crystal & space group & method & states at the Fermi level [per eV per atom] \\
\hline
intermetallic Ba$_2$Ag$_4$ZnIn$_3$ & P$\bar{4}$m2 & r²SCAN & 0.69 \\